1. Au2CuIn3Ni6 [Pmm2, orthorhombic]: GGA-PBE (remark: doubtful: it includes the strain energy of another functional's geometry) ΔH_mix relative to Ni6CuIn5 (Pmm2) and Ni6CuAu5 (Pmm2) -5.842 meV/atom